Simulation summary

Calculations on a surface N atom (bonded to 5 Ti, and to Mo of the adsorbate; level with the adsorbate-free surface's top heavy atom) beside the adsorbed product of the step MoF6 → MoF5* + F* on clean TiN(100) slab (at a coverage of 0.86/nm²) with r2SCAN on r2SCAN+rVV10 geometries (remark: the program warned about the relaxation's electronic state; may be in another magnetic state; the product may have lower forms) yield a Bader charge of N (ground state) of -1.79 e. Calculations on a Re-on-Si substitution (ReSi) in β-silicon nitride in No. 176 (charge -1, atom: N with 2 Si at 1.68 to 1.69 Å and 1 Re at 1.90 Å, 1.9 Å from the defect) with r²SCAN yield a Bader charge of N (ground state) of -2.00 e and a change in the Bader charge of N (from the perfect crystal) of 0.31 e. With r2SCAN on r2SCAN+rVV10 geometries, we obtain for a surface N atom (bonded to 2 Al, and to Mo of the adsorbate; 0.1 Å above the adsorbate-free surface's top heavy atom) beside the adsorbed product of the step MoO2Cl2 → MoO2Cl* + Cl* on clean AlN(101̄0) slab (at a coverage of 1.08/nm²) (remark: the product may have lower forms) a Bader charge of N (ground state) of -1.71 e and a Bader charge of N (with the core hole, counting its charge) of -1.41 e. Calculations on an N atom (in C9H17HfN2O3; bonded to 2 C and Hf; accepting an H bond from O; one of 2 alike) of the adsorbed product of the step O-Hf(C5H5)(NMe2)2* + O3 → O-Hf(NMe2)2(C5H5O3)* (earlier: HfCp(NMe2)3 binds at O-H and loses NMe2 as HNMe2) on low-cristobalite SiO₂ (101) facet terminated by single silanols at 4.9/nm² (at a coverage of 0.61/nm²) with r2SCAN on r2SCAN+rVV10 geometries (remark: the product may have lower forms) yield a Bader charge of N (ground state) of -1.30 e, a Bader charge of N (with the core hole, counting its charge) of -1.19 e, an adsorbate's gain of Bader electrons with the core hole (which overstates the charge transfer) of 0.14 and a range of the initial-state N 1s shifts over the like atoms (highest less lowest) of 0.27 eV. Calculations on an N atom (bonded to 2 C and Zr, and to Hf of the surface) of intact adsorbed ZrCp(NMe2)3 on HfO₂(1̄11) (monoclinic, hydroxylated, 2.3 terminal OH nm⁻² + 2.3 bridging OH nm⁻²) (at a coverage of 0.76/nm²) with r2SCAN on r2SCAN+rVV10 geometries yield a Bader charge of N (ground state) of -1.27 e, a Bader charge of N (with the core hole, counting its charge) of -1.20 e and an adsorbate's gain of Bader electrons with the core hole (which overstates the charge transfer) of 0.18. Calculations on a Hf-on-Ga substitution (HfGa) in wurtzite gallium(III) nitride in No. 186 (defect charge of +1) with r²SCAN yield a Bader charge of N (mean over 4 atoms 2.0 Å from the defect's centre) of -1.65 e, a Bader charge of N (one atom 3.1 Å from the defect's centre) of -1.63 e, a Bader charge of Ga (mean over 9 atoms 3.2 Å from the defect's centre) of 1.61 e and a Bader charge of Ga (mean over 3 atoms 3.3 Å from the defect's centre) of 1.61 e. With r2SCAN on r2SCAN+rVV10 geometries, we obtain for an N atom (bonded to 2 C and Si; one of 2 alike) of intact adsorbed SiH(NMe2)3 on amorphous Al₂O₃ bearing 7.2 fluorine atoms per square nanometer (at a coverage of 0.90/nm²) (remark: one small patch, and a learned potential made the glass; the surface is metastable, as it has a lower form) a Bader charge of N (ground state) of -1.58 e, a Bader charge of N (with the core hole, counting its charge) of -1.34 e, an adsorbate's gain of Bader electrons with the core hole (which overstates the charge transfer) of 0.07 and a range of the initial-state N 1s shifts over the like atoms (highest less lowest) of 0.12 eV. Calculations on N on O's site next to N on O's site in Si2N2O in Cmc21 (charge 0) with r²SCAN yield a Bader charge of N (mean over 2 atoms 3.2 Å from the defect's centre) of -2.30 e, a Bader charge of N (mean over 2 atoms 3.7 Å from the defect's centre) of -2.31 e, a Bader charge of Si (one atom 3.7 Å from the defect's centre) of 3.13 e, a Bader charge of Si (one atom 3.8 Å from the defect's centre) of 3.13 e, a Bader charge of N (mean over 2 atoms 4.0 Å from the defect's centre) of -2.30 e and a Bader charge of O (mean over 2 atoms 5.0 Å from the defect's centre) of -1.64 e. With r2SCAN on r2SCAN+rVV10 geometries, we obtain for an N atom (in C9H24HfN3; bonded to 2 C and Hf, and to Zn of the surface; one of 2 alike) of the adsorbed product of the step Hf(NEtMe)4 → Hf(NEtMe)3* + NEtMe* on bare wurtzite ZnO(10-10) (coverage 0.75 per nm²) (remark: the product may have lower forms) a Bader charge of N (ground state) of -1.23 e, a Bader charge of N (with the core hole, counting its charge) of -1.19 e and an adsorbate's gain of Bader electrons with the core hole (which overstates the charge transfer) of 0.26. Calculations on nitrogen at a substitutional germanium site at the extrinsic stacking fault on the (111) plane in Ge (germanium) in No. 227 (defect charge of +1) with r2SCAN (VASP) yield a Bader charge of N (on the site nearest the fault plane) of -1.3 e, a shortest N-Ge distance (on the site nearest the fault plane) of 2.131 Å, a displacement of N off its site (on the site nearest the fault plane) of 0.00 Å, a Bader charge of N (far from the fault) of -1.3 e, a shortest N-Ge distance (far from the fault) of 2.135 Å and a displacement of N off its site (far from the fault) of 0.00 Å. Calculations on an N atom (bonded to 1 Al at 2.06 Å and 4 Ti at 2.08 to 2.16 Å; bonded to the added Al; in the electrode's outer plane) at Al on Ti's site (0.3 Å outside the electrode's outer plane) in a stack of metal-insulator-metal stack (amorphous HfO₂, TiN(001) electrodes) with r²SCAN (remark: one small model of the interface; the stack has a lower, rebuilt form) yield a Bader charge of N (ground state) of -1.85 e. With r²SCAN, we obtain for N interstitial at the (111) coherent twin boundary in Ir (iridium) in No. 225 a Bader charge of N (on the lowest site in the fault) of -0.93 e, a distance from N to its nearest atom (on the lowest site in the fault) of 1.906 Å, a Bader charge of N (far from the fault) of -0.94 e, a distance from N to its nearest atom (far from the fault) of 1.905 Å and a relaxation volume (far from the fault) of 10.6 Å³. Calculations on an N atom (in C2H7N, which has no bond to the surface; bonded to H and 2 C) of reacted Sn(NMe2)4 (split into C6H18N3Sn (on Ru) and C2H7N (with H from the slab, with no bond to the surface)) on H_fcc/Ru(0001) at θ_H = 1 (at a coverage of 0.99/nm²) with r2SCAN on r2SCAN+rVV10 geometries (remark: other products may be lower; a charge-transfer final state, so the main line may lie higher) yield a Bader charge of N (with the core hole, counting its charge) of -1.21 e and an adsorbate's gain of Bader electrons with the core hole (which overstates the charge transfer) of 0.56. With r2SCAN (VASP), we obtain for substitutional N solute on the P site at a coherent (111) twin boundary in InP (indium(III) phosphide) in No. 216 (rotational twin, charge state 0) a Bader charge of N (on the site nearest the fault plane) of -1.3 e, a shortest N-In distance (on the site nearest the fault plane) of 2.264 Å, a displacement of N off its site (on the site nearest the fault plane) of 0.00 Å, a Bader charge of N (far from the fault) of -1.3 e, a shortest N-In distance (far from the fault) of 2.264 Å and a displacement of N off its site (far from the fault) of 0.00 Å. With r²SCAN, we obtain for a B monovacancy (VB) in hexagonal boron nitride (at the measured lattice, charge -3, atom: N with 3 B at 1.42 to 1.66 Å, 1.9 Å from the defect) a Bader charge of N (ground state) of -2.18 e and a change in the Bader charge of N (from the perfect crystal) of 0.04 e.